We ran r2SCAN on Sr<sub>2</sub>Rh<sub>2</sub>Zn<sub>3</sub> in C2/m (remark: metallic, and in good metals electrons carry most of the heat) and found that its electronic contribution to the thermal conductivity at 300 K (Wiedemann–Franz law) is 28 W/m·K, its B/G is 2.40, its longitudinal speed of sound is 3.93 km s⁻¹, its speed of sound (transverse waves) is 2.04 km s⁻¹, its average acoustic velocity is 2.28 km s⁻¹, its θ<sub>Debye</sub> is 245 K and its amorphous limit of the lattice thermal conductivity is 0.58 W/m·K.

We ran r2SCAN on RuRh<sub>5</sub> in P4/mmm (remark: metallic, and in good metals electrons carry most of the heat) and found that its electronic contribution to the thermal conductivity at 300 K (Wiedemann–Franz law) is 94 W/m·K, its B/G is 1.67, its longitudinal speed of sound is 6.49 km s⁻¹, its speed of sound (transverse waves) is 3.75 km s⁻¹, its average acoustic velocity is 4.16 km s⁻¹, its θ<sub>Debye</sub> is 518 K and its amorphous limit of the lattice thermal conductivity is 1.4 W/m·K.

We ran r2SCAN on PdPtAgIn in Pmmm (remark: metallic, and in good metals electrons carry most of the heat) and found that its electronic contribution to the thermal conductivity at 300 K (Wiedemann–Franz law) is 82 W/m·K, its B/G is 2.76, its longitudinal speed of sound is 4.19 km s⁻¹, its speed of sound (transverse waves) is 2.07 km s⁻¹, its average acoustic velocity is 2.32 km s⁻¹, its θ<sub>Debye</sub> is 271 K and its amorphous limit of the lattice thermal conductivity is 0.71 W/m·K.

We ran r2SCAN on BaMg<sub>2</sub>Ge<sub>2</sub> in I4/mmm (remark: metallic, and in good metals electrons carry most of the heat) and found that its electronic contribution to the thermal conductivity at 300 K (Wiedemann–Franz law) is 11 W/m·K, its B/G is 1.19, its longitudinal speed of sound is 4.80 km s⁻¹, its speed of sound (transverse waves) is 3.02 km s⁻¹, its average acoustic velocity is 3.32 km s⁻¹, its θ<sub>Debye</sub> is 340 K and its amorphous limit of the lattice thermal conductivity is 0.71 W/m·K.

We ran r2SCAN on Zr<sub>4</sub>TiZn<sub>3</sub> in P4/mmm (remark: metallic, and in good metals electrons carry most of the heat) and found that its PBEsol Wiedemann-Franz electronic thermal conductivity κ<sub>el</sub> at 300 K is 10 W/m·K, its B/G is 2.80, its longitudinal speed of sound is 4.88 km s⁻¹, its speed of sound (transverse waves) is 2.40 km s⁻¹, its average acoustic velocity is 2.69 km s⁻¹, its θ<sub>Debye</sub> is 300 K and its amorphous limit of the lattice thermal conductivity is 0.76 W/m·K.

We ran r2SCAN on Mo<sub>4</sub>GaGeC<sub>2</sub> in P-6m2 (remark: metallic, and in good metals electrons carry most of the heat) and found that its electronic contribution to the thermal conductivity at 300 K (Wiedemann–Franz law) is 19 W/m·K, its B/G is 2.19, its longitudinal speed of sound is 6.34 km s⁻¹, its speed of sound (transverse waves) is 3.38 km s⁻¹, its average acoustic velocity is 3.77 km s⁻¹, its θ<sub>Debye</sub> is 474 K and its amorphous limit of the lattice thermal conductivity is 1.3 W/m·K.

When Zr2NbAg in P4/mmm is calculated with r2SCAN (remark: metallic, and in good metals electrons carry most of the heat), the PBEsol Wiedemann-Franz electronic thermal conductivity κ<sub>el</sub> at 300 K is 19 W/m·K, the B/G is 3.48, the longitudinal speed of sound is 4.46 km s⁻¹, the speed of sound (transverse waves) is 2.03 km s⁻¹, the average acoustic velocity is 2.29 km s⁻¹, the θ<sub>Debye</sub> is 250 K and the amorphous limit of the lattice thermal conductivity is 0.64 W/m·K.

When Fe<sub>6</sub>AlGe in P4/mmm is calculated with r2SCAN (remark: metallic, and in good metals electrons carry most of the heat), the PBEsol Wiedemann-Franz electronic thermal conductivity κ<sub>el</sub> at 300 K is 41 W/m·K, the B/G is 2.44, the longitudinal speed of sound is 5.82 km s⁻¹, the speed of sound (transverse waves) is 3.00 km s⁻¹, the average acoustic velocity is 3.36 km s⁻¹, the θ<sub>Debye</sub> is 435 K and the amorphous limit of the lattice thermal conductivity is 1.2 W/m·K.

When Sc2Mg2AgAu2Zn in P-4m2 is calculated with r2SCAN (remark: metallic, and in good metals electrons carry most of the heat), the electronic contribution to the thermal conductivity at 300 K (Wiedemann–Franz law) is 37 W/m·K, the B/G is 2.50, the longitudinal speed of sound is 4.19 km s⁻¹, the speed of sound (transverse waves) is 2.14 km s⁻¹, the average acoustic velocity is 2.40 km s⁻¹, the θ<sub>Debye</sub> is 271 K and the amorphous limit of the lattice thermal conductivity is 0.68 W/m·K.

When LaPdAu4 in P-6m2 is calculated with r2SCAN (remark: metallic, and in good metals electrons carry most of the heat), the electronic contribution to the thermal conductivity at 300 K (Wiedemann–Franz law) is 21 W/m·K, the B/G is 3.86, the longitudinal speed of sound is 3.49 km s⁻¹, the speed of sound (transverse waves) is 1.53 km s⁻¹, the average acoustic velocity is 1.73 km s⁻¹, the θ<sub>Debye</sub> is 188 K and the amorphous limit of the lattice thermal conductivity is 0.49 W/m·K.

When La<sub>3</sub>NiPd<sub>2</sub>Sn<sub>3</sub> in P-62m is calculated with r2SCAN (remark: metallic, and in good metals electrons carry most of the heat), the electronic contribution to the thermal conductivity at 300 K (Wiedemann–Franz law) is 17 W/m·K, the B/G is 2.06, the longitudinal speed of sound is 4.17 km s⁻¹, the speed of sound (transverse waves) is 2.27 km s⁻¹, the average acoustic velocity is 2.53 km s⁻¹, the θ<sub>Debye</sub> is 263 K and the amorphous limit of the lattice thermal conductivity is 0.59 W/m·K.

We ran r2SCAN on β1-NiZn in P4/mmm (remark: metallic, and in good metals electrons carry most of the heat) and found that its electronic contribution to the thermal conductivity at 300 K (Wiedemann–Franz law) is 190 W/m·K, its B/G is 2.43, its longitudinal speed of sound is 5.45 km s⁻¹, its speed of sound (transverse waves) is 2.81 km s⁻¹, its average acoustic velocity is 3.15 km s⁻¹, its θ<sub>Debye</sub> is 414 K and its amorphous limit of the lattice thermal conductivity is 1.2 W/m·K.